- monoclinic zirconium oxide, complex of an oxygen monovacancy and a nitrogen dopant on an oxygen site, charge 0, spin 1/2, on the O site with 4 Zr at a mean 2.21 Å and the O site with 3 Zr at a mean 2.09 Å, about C1 symmetry, nucleus: Zr with 5 O at 2.09 to 2.18 Å and 1 N at 2.12 Å, 4.14 Å from the atom with the most spin: DFT-HSE06 (remark: hardly checked against measurements for such a metal; the orbital term is left out, and may be large; the isotropic part lacks core polarization) b(⁹¹Zr) (axial hf coupling, A∥ = a + 2b) -6.99 MHz